When NbTi₃ in Amm2 is calculated with r²SCAN, the plasma frequency is 3.85 eV, the rms band velocity at the Fermi level is 2.99 ×10⁵ m/s, the electrical resistivity times electron MFP is 10.5 ×10⁻¹⁶ Ω m², the lowest plasma frequency ωp is 3.02 eV, the plasma frequency along the direction where it is highest is 4.84 eV and the resistivity × MFP along the best axis is 6.57 ×10⁻¹⁶ Ω m². We ran r²SCAN on Al₅RhRu₄ in P4/mmm and found that its plasma frequency is 6.47 eV, its rms band velocity at the Fermi level is 5.70 ×10⁵ m/s, its electrical resistivity times electron MFP is 7.90 ×10⁻¹⁶ Ω m², its lowest plasma frequency ωp is 5.52 eV, its plasma frequency along the direction where it is highest is 6.90 eV and its resistivity × MFP along the best axis is 6.69 ×10⁻¹⁶ Ω m². When LaSSeSr in R3m is calculated with r²SCAN+rVV10, the plasma frequency is 3.69 eV, the rms band velocity at the Fermi level is 5.77 ×10⁵ m/s, the electrical resistivity times electron MFP is 21.8 ×10⁻¹⁶ Ω m², the lowest plasma frequency ωp is 3.37 eV, the plasma frequency along the direction where it is highest is 3.84 eV and the resistivity × MFP along the best axis is 20.5 ×10⁻¹⁶ Ω m². We ran r²SCAN on Al₂LaRh in Cmcm and found that its plasma frequency is 3.78 eV, its rms band velocity at the Fermi level is 4.75 ×10⁵ m/s, its electrical resistivity times electron MFP is 17.5 ×10⁻¹⁶ Ω m², its lowest plasma frequency ωp is 3.55 eV, its plasma frequency along the direction where it is highest is 3.90 eV and its resistivity × MFP along the best axis is 17.0 ×10⁻¹⁶ Ω m².